{"compound": "Nb3Ir", "space_group": "Pm-3n", "system": "Ta substituting for Ir, 1 in 8", "method": "GGA-PBEsol", "substitution energy E_sub [eV]": 1.7}
{"compound": "Ti2Ni-type Hf2Rh", "system": "Sc_{Hf} center (6-fold site), 1 in 16", "method": "DFT-LDA", "remark": "doubtful: it includes the strain energy of another functional's geometry", "substitution energy E_sub [eV]": -0.1}
{"compound": "L21 InPd2Sc", "system": "Pt_{Pd} center, 1 in 16", "method": "PET-OMat-S (machine-learned potential)", "substitution energy E_sub [eV]": -0.3}
{"compound": "AlC2Zr3 MAX phase", "system": "Sn_{Al} center, 1 in 6", "method": "r²SCAN", "substitution energy E_sub [eV]": -0.9}
{"compound": "tetragonal As2Sr4Te", "space_group": "I41/amd", "system": "Se_{As} center, 1 in 8", "method": "GGA-PBEsol", "substitution energy E_sub [eV]": -1.0}
{"compound": "orthorhombic dicalcium cuprate", "space_group": "Immm", "system": "Sn_{Ca} center, 1 in 10", "method": "r²SCAN", "substitution energy E_sub [eV]": 5.1}
{"compound": "hexagonal hafnium ditelluride", "space_group": "P63mc", "system": "Sc_{Hf} center, 1 in 8", "method": "r2SCAN+D3(BJ)", "substitution energy E_sub [eV]": -0.7}
{"compound": "antiperovskite rubidium auride oxide", "space_group": "Pm-3m", "system": "Zn_{Au} center, 1 in 7", "method": "r²SCAN", "substitution energy E_sub [eV]": 1.7}